Simulation summary

Formula  Space group  System  Method  Atomic volume [Å³/atom]
CdHg2Te3  #8  -  PBEsol  34.3
SnS2  Fd-3m  -  optB88-vdW  23.9
TeMoSe6  #25  -  PBE  35.5
GeBiInS4  #119  -  PBEsol  22.7
KLiAu2S2  #38  (001)-plane biaxial strain: +1.6%  PET-MAD-S 1.6+D3(BJ) (machine-learned potential)  24.1
Cd2SeTe  #115  -  PBE  33.4
PbAl2HfO6  #123  -  LAK  10.3
GeSi2  P3m1  -  GFN1-xTB (tight binding)  22.7